Computed values

Compound  Case  Method  Remark  Change in adsorbate binding energy from the clean surface (positive = weakened, negative = strengthened) [eV]
CH₃CHOH* on p-cymene-precovered Ru(0001) (0.6 cymene/nm²)  1.59 nm² cell, cymene: p-cymene  rev-vdW-DF2  this method missed its lab check on clean surfaces; the clean surface's cell may differ in width  0.12
SiHI₂ on iPr-amd-precovered Co/Si-terminated CoSi(100) (1.3 iPr-amd/nm²)  1.56 nm² cell, iPr-amd: N,N'-diisopropylacetamidinate  rev-vdW-DF2  this method missed its lab check on clean surfaces; a bond is so stretched that an adsorbate may be little more than its pieces; the clean surface's cell may differ in width  0.06
HCOOH adsorbed on Mo(110) precovered with 1.1 PhMe per nm²  simulation cell of 1.75 nm² in the surface plane  r2SCAN+rVV10//rev-vdW-DF2  the same calculation in rev-vdW-DF2 missed its lab check on clean surfaces; the clean surface's cell may differ in width  0.00
atomic H on MeCp-precovered (1.9 nm⁻²) Rh(111)  simulation cell of 1.57 nm² in the surface plane  optB88-vdW//rev-vdW-DF2  the same calculation in rev-vdW-DF2 missed its lab check on clean surfaces; the clean surface's cell may differ in width  0.03
SiH₄* on CsCl-structured RuSi(110), Ru/Si-terminated, precovered with 14.4 Si nm⁻²  simulation cell of 0.97 nm² in the surface plane  rev-vdW-DF2  this method missed its lab check on clean surfaces; an adsorbed state may be short-lived; it may split as it lands; it binds differently on the clean surface  1.35
SiH3CH3 adsorbed on Ni/Si-terminated NiSi(111) precovered with 1.9 dmap per nm²  1.54 nm² cell, dmap: 1-dimethylamino-2-propoxide  optB88-vdW//rev-vdW-DF2  the same calculation in rev-vdW-DF2 missed its lab check on clean surfaces; an adsorbed state may be short-lived; the layer has a lower arrangement that the search missed; the clean surface's cell may differ in width  -0.05
Ir(C2H4)2(acac) adsorbed on Ir(111) precovered with 5.0 C2H5 per nm²  1.61 nm² cell, acac: acetylacetonate  r2SCAN+rVV10//rev-vdW-DF2  the same calculation in rev-vdW-DF2 missed its lab check on clean surfaces; it may split as it lands; it binds differently on the clean surface  2.16
SiH₃SiHSiH₃ adsorbed on a silicon-terminated TaSi₂(101̄2) slab precovered with 15.7 fluorine atoms per nm²  simulation cell of 1.53 nm² in the surface plane  optB88-vdW//rev-vdW-DF2  the same calculation in rev-vdW-DF2 missed its lab check on clean surfaces; the surface itself rearranges; the layer rearranges into a lower form than its reference; an adsorbate has partly split; an adsorbed state may be short-lived; the search may have missed a lower arrangement of the layer; may include a further rebuilding of the surface  0.92
SiH₃CH₃* on Si-terminated tetragonal MoSi₂(112) with Mo* preadsorbed at 19.4 nm⁻²  simulation cell of 1.24 nm² in the surface plane  r2SCAN+rVV10//rev-vdW-DF2  the same calculation in rev-vdW-DF2 missed its lab check on clean surfaces; an adsorbed state may be short-lived; it may split as it lands; it binds differently on the clean surface  -2.08
SiH₃SiH₂SiH₂ adsorbed on a silicon-terminated NiSi₂(111) slab precovered with 8.7 chlorine atoms per nm²  simulation cell of 1.15 nm² in the surface plane  optB88-vdW//rev-vdW-DF2  the same calculation in rev-vdW-DF2 missed its lab check on clean surfaces; the surface itself rearranges; the layer rearranges into a higher form than its reference, and a lower one may exist; an adsorbed state may be short-lived  1.38
MoF₅ adsorbed on a silicon-terminated Mo₃Si(110) slab precovered with 7.4 chlorine atoms per nm²  simulation cell of 1.35 nm² in the surface plane  rev-vdW-DF2  this method missed its lab check on clean surfaces; the layer rearranges into a higher form than its reference, and a lower one may exist; it may split as it lands; an adsorbed state may be short-lived  1.69
SiH₂Cl₂ adsorbed on Si-terminated PtSi(011) (b < a < c) precovered with 17.7 Pt nm⁻²  simulation cell of 1.58 nm² in the surface plane  RPBE//rev-vdW-DF2  the same calculation in rev-vdW-DF2 missed its lab check on clean surfaces; an adsorbed state may be short-lived; it may split as it lands; it binds differently on the clean surface  0.07